Calculated properties

Ti substituting for Si at the coincidence interface of C54 TiSi2(001) with bcc Ta(110), most stable site, one antisite atom per 1.18 nm², matched at 6:15 surface cells, rotated by 10.7°, Ta strained by 1.6% and 0.2%, with a the shortest axis and c the longest
functional: r2SCAN meta-GGA
remark: an idealized interface, with no sites tried inside the Ta
distance from the Ti antisite atom to the nearest Si atom: 2.49 Å
nearest-neighbour Ti-Ti distance of the antisite atom: 2.73 Å
Ti antisite Bader charge: 1.14 e
Hirshfeld atomic magnetic moment of the Ti antisite atom: 0.00 μ_B
Voronoi cell volume of the Ti antisite atom: 15.7 Å³

Ti substituting for Si at the coincidence interface of C54 TiSi2(001) with Ta-terminated WC-type TaN(0001), most stable site, one antisite atom per 1.38 nm², matched at 7:19 surface cells, rotated by 4.2°, TaN strained by -1.2% and -1.8%, with a the shortest axis and c the longest
functional: r2SCAN meta-GGA
remark: an idealized interface, with no sites tried inside the TaN; the host has moments that may be an artifact
distance from the Ti antisite atom to the nearest Si atom: 2.46 Å
nearest-neighbour Ti-Ti distance of the antisite atom: 2.59 Å
distance from the Ti antisite atom to the nearest Ta atom: 2.75 Å
Ti antisite Bader charge: 0.98 e
Hirshfeld atomic magnetic moment of the Ti antisite atom: 0.00 μ_B
Voronoi cell volume of the Ti antisite atom: 14.4 Å³